## alpha-Bi2SeO5 (space group Aem2), +1.5% biaxial strain in the (010) plane
rVV10 results
computed band gap: 2.73 eV

## Sc2C3N6 (space group R-3c), pressure: 5 GPa
PBEsol results
computed band gap: 3.11 eV